Compound  Symmetry  Case  expt.  Functional  Remark  Result
Sc2TaTi3Fe6  I4mm  -  -  PBEsol  -  energy of formation -0.3 eV/atom
AgCuMgSnTe4  I-4  +2% uniaxial strain along [001]  -  B3PW91  -  computed smallest direct gap 1.083 eV
NaGaP2Se3S3  P1  -  -  HSE06+D3  without LO-TO splitting  top optical phonon 570 cm-1
CuAg  P6/mmm  -  -  optB86b-vdW  -  lowest optical phonon at the zone centre (negative if imaginary) -63.24 cm⁻¹
HfAuGa  F-43m  +2% biaxial strain in the (001) plane  -  rSCAN  -  computed band gap 0.5 eV
LiAg3HfSe4  P-43m  -  -  r²SCAN  without LO-TO splitting  top optical phonon 224 cm-1
KMgAgTe2  I-4m2  -  -  HSE06  -  computed band gap 2.2 eV
B20 cobalt monosilicide  P213  -1.5% uniaxial strain along [111]  -  HISS  -  computed band gap 0.0 eV
Pd6GeSi2  P-62m  -  -  r²SCAN  -  density of states within about 0.2 eV of the Fermi level 0.191 states/eV per atom
NaAgO2  C2/c  -  -  r²SCAN  -  hole mass (harmonic mean over directions) 2.555 m_e
BaB2GeO6  R-3  +0.75% uniaxial strain along [0001]  -  r²SCAN  -  volume 12 Å³/atom
Pb3Hf2O7  I4/mmm  -  -  revTPSS  -  computed band gap 2.1 eV
W3Ta8Mo  Immm  -  -  N12  -  density of states within about 0.4 eV of the Fermi level 0.954 states/eV per atom
Sc3Rh2Ag  P4/mmm  -  -  r²SCAN+SOC  doubtful  density of states within about 0.2 eV of the Fermi level 0.460 states/eV per atom
Na2Pd3O4  Immm  -  -  r²SCAN  -  volume 12 Å³/atom
CZTSe  I-42m  +2% biaxial strain in the (110) plane, other dimensions held  unstrained Cu2ZnSnSe4 (I-4): band gap 1.0 eV (direct)  HISS  -  computed smallest direct gap 1.091 eV; energy relative to the unstrained cell 8.671 meV/atom; mean in-plane stress, positive in tension 2.878 GPa
LaAg2Al2  I4/mmm  at 3 GPa  -  PBEsol  -  lowest optical phonon at the zone centre (negative if imaginary) 63.60 cm⁻¹
NbIr3  Pm-3m  +1.5% biaxial strain in the (001) plane  -  HSE06  -  lowest optical phonon at the zone centre (negative if imaginary) 130.2 cm⁻¹
MgZn2S3  P63mc  -  -  r²SCAN  -  lowest optical phonon at the zone centre (negative if imaginary) 36.23 cm⁻¹; mean lattice thermal conductivity at 300 K 16.34 W/(m K); lattice thermal conductivity across the c axis at 300 K 18.16 W/(m K); lattice thermal conductivity along the c axis at 300 K 12.71 W/(m K); mean lattice thermal conductivity at 300 K with a single isotope of each element 17.01 W/(m K)
AlLaCu  P4/nmm  -  -  r²SCAN  -  resistivity from phonons at 300 K (in the basal plane) 38.66 μΩ cm; resistivity from phonons at 300 K (along c) 92.82 μΩ cm; electron-phonon coupling constant λ 0.661; electrons' mean free path at 300 K 3.686 nm
hexagonal vanadium diboride  -  -  -  r²SCAN  -  density of states within about 0.4 eV of the Fermi level 0.371 states/eV per atom; Drude plasma energy (mean over directions) 6.147 eV; Drude plasma energy (in the basal plane) 5.784 eV; Drude plasma energy (along c) 6.816 eV; resistivity times mean free path, ρλ (mean over directions) 7.268 10⁻¹⁶ Ω m²; resistivity times mean free path, ρλ (in the basal plane) 7.978 10⁻¹⁶ Ω m²
K2PdO3  C2/m  -  -  PBEsol  doubtful  hole mass (harmonic mean over directions) 1.775 m_e
NbPt2S3Se3  P3m1  -  -  HSE06+D3(BJ)  -  computed band gap 0.0 eV
Hf2RuCu  Fm-3m  +1.6% uniaxial strain along [110], other dimensions held  -  WC  -  density of states within about 0.2 eV of the Fermi level 0.759 states/eV per atom; mean Fermi velocity 3.693 10⁵ m/s
Zr4PtAg  P4/mmm  -  -  MACE-MPA-0 (machine-learned potential)  without LO-TO splitting  top optical phonon 213 cm-1
Al8PAs5Sb2  R3m  -  -  PBEsol  doubtful  static permittivity 12
CaZrO3  R-3  -  CaZrO3 (perovskite, Pnma): formation enthalpy -1766.9 kJ/mol (298.15 K)  HSE06  -  energy of formation -3.4 eV/atom
Na2HgTe  Fm-3m  -  -  PBEsol  -  energy of formation -0.6 eV/atom
Hf4Al2CB  P-3m1  -  -  PBEsol  -  bulk modulus 126 GPa
BaSr2Tl3S3Cl3  Cm  -2% biaxial strain in the (001) plane  -  r²SCAN  -  energy relative to the unstrained cell 4.066 meV/atom; mean in-plane stress, positive in tension -1.019 GPa
Cd2Zn3Se5  I-4m2  -  -  PBEsol  -  lowest optical phonon at the zone centre (negative if imaginary) 37.58 cm⁻¹
Ba2ScAuO6  Fm-3m  -  -  vdW-DF3-opt1  without LO-TO splitting  top optical phonon 711 cm-1